With r2SCAN, we obtain for ordered Ta0.75Nb0.25NiGa (space group P-43m) a formation energy of -0.41 eV/atom. Calculations on AlBeInS3Se (space group P1) with r2SCAN yield a mean electronic relative permittivity of 5.302 and a long-wavelength refractive index (mean over directions) of 2.303. With mBEEF, we obtain for Al4As3N (space group Amm2) ((001)-plane biaxial strain: +0.5%) an energy relative to the unstrained cell of 0.342 meV/atom and a mean in-plane stress, positive in tension of 0.644 GPa. Calculations on VMoTaO6 (space group P42nm) with MS0 (remark: not the ground state; doubtful: the run may have ended in a false, metastable or unconverged electronic or spin state) yield a magnetic moment of 0.31 μB/atom. Calculations on AgPdZr (space group P4/nmm) with SCAN+rVV10 yield a formation energy of -0.43 eV/atom. With PBEsol, we obtain for BIn2NP2 (space group Cm) a density of 5.218 g/cm³, a mean distance to the nearest neighbour of 1.922 Å, a lattice constant a of 11.80 Å, a lattice constant b of 3.560 Å, a lattice constant c of 5.278 Å and a β of the conventional cell of 114.8 °. Calculations on ordered Mg0.25Zn0.75Se0.75Te0.25 (space group Cm) with PBEsol yield a volume of 24.7 Å³/atom. Calculations on ordered NaMgSb0.5As0.5 (space group P4mm) (1/1 superlattice) with r2SCAN yield a hole mass (harmonic mean over directions) of 0.466 m_e.